{"formula": "adsorbate-free TiN(100)", "case": "ordered monolayer of the sulfonic acid C4H10O3S (R-SO3H → RSO3* + ½ H2, R = butyl), 3.74 molecules per nm², 1 per cell", "xc": "optB88-vdW on rev-vdW-DF2 geometries", "remark": "not checked against measurements", "ΔE_rxn per molecule (vs uncoated surface + gas, negative if favourable) [eV]": -3.17}
{"formula": "clean Pt(111)", "case": "ordered monolayer of the alcohol C10H5F17O (R-OH → RO* + ½ H2, R = 1H,1H,2H,2H-perfluorodecyl), 3 molecules per nm², 1 per cell", "xc": "optB88-vdW on rev-vdW-DF2 geometries", "remark": "not checked against measurements", "ΔE_rxn per molecule (vs uncoated surface + gas, negative if favourable) [eV]": -0.68}
{"formula": "adsorbate-free RuO2(110)", "case": "ordered monolayer of the phosphonic acid C4H11O3P (R-PO(OH)2 → RPO3H* + H*, R = butyl, H* on a surface anion), 5.1 molecules per nm², 2 per cell", "xc": "r²SCAN+rVV10 on rev-vdW-DF2 geometries", "remark": "not checked against measurements; r2SCAN+rVV10's magnetism here may be an artefact; not every molecule is bonded to the surface; a proton has passed between the heads, so the equation gives their average form; without spin, though the layer may be magnetic", "ΔE_rxn per molecule (vs uncoated surface + gas, negative if favourable) [eV]": -2.90}
{"formula": "clean Ni(111)", "case": "ordered monolayer of the carboxylic acid C13H10O2 (R-COOH → RCOO* + ½ H2, R = biphenyl-4-yl), 3.21 molecules per nm², 1 per cell", "xc": "r²SCAN+rVV10 on rev-vdW-DF2 geometries", "remark": "not checked against measurements", "ΔE_rxn per molecule (vs uncoated surface + gas, negative if favourable) [eV]": -1.71, "work function of the bare surface [eV]": 5.01}